First-principles data

Within r2SCAN+rVV10, Cd₄AsPI₂ [I-42m] is found to have a shear modulus of 12 GPa and a Young's modulus of 32 GPa.